We ran MS-B86bl on GaAl2N3 (Cc) (remark: doubtful: it includes the strain energy of another functional's geometry) and found that its formation energy from the elements is -1.00 eV atom⁻¹.
When W3Se4STe (P1) is calculated with PET-OMat-S+D3(BJ) (machine-learned potential), the formation energy from the elements is -0.53 eV atom⁻¹.